DFT (r2SCAN) predicts that HfS in Fm$\bar{3}$m has a compression modulus of 156 GPa. DFT (r2SCAN) predicts that Rb$_3$V$_5$O$_{14}$ in P31m has a compression modulus of 42 GPa.